- alpha-tin monoxide, sulfur replacing oxygen (S(O)): r2SCAN+rVV10 minimum S–Sn interatomic distance in charge state 0 2.48 Å, S off-site displacement, q = 0 0.44 Å